Computed values

r²SCAN gives the Au-Pt-Al compound Au2PtAl in P4mm, no. 99 a Fermi-level density of states of 0.28 per eV per atom.
r²SCAN gives the Ce-Pd-Sn compound CePdSn in Pnma, no. 62 a Fermi-level density of states of 0.84 per eV per atom.